Simulation summary

The etch step (*Ge)2GeF2 + H2O(g) → (*Ge)GeF2(OH) + *GeH (H2O breaking the Ge-Ge back bond; once the site has reacted with 1 HF) on germanium (100) surface in the 2×1 reconstruction with one hydrogen atom at each end of every dimer (lateral cell size: 1.28 nm²) was studied in r2SCAN+rVV10, where its product Ge-O bond length (new bond) equals 1.78 angstrom and its product Ge-H bond length (new bond) equals 1.55 angstrom. The reaction O-H* + Ge2H6 → O-GeH3* + GeH4 on a-SiO2 with an OH site density of 4.1 sites/nm² (1.45 nm² periodic slab model) was studied in r2SCAN+rVV10 (remark: one patch of a glass that a learned potential made; the slab has a lower form), where its product-state length of the newly formed Ge–O bond equals 1.79 angstrom. Within r2SCAN+rVV10, the etch step (*Ge)2(*SiH)GeH + H2O(g) → (*Ge)2(*SiH)Ge(OH) + H2(g) (H2O replacing H) on Si0.5Ge0.5(100)-(2×1) surface, each dimer atom capped by one H (in-plane supercell area: 1.22 nm2) (remark: one random arrangement of the alloy) is found to have a Ge-O distance of the newly formed bond in the product of 1.80 angstrom. The reaction GeH4 → GeH3* + H* on a-HfO2 with an OH site density of 6.7 sites/nm² (1.19 nm² periodic slab model) was studied in r2SCAN+rVV10 (remark: one patch of a glass that a learned potential made; the product is barely a minimum), where its product-state length of the newly formed Ge–O bond equals 1.83 angstrom and its product-state length of the newly formed H–Hf bond equals 1.92 angstrom.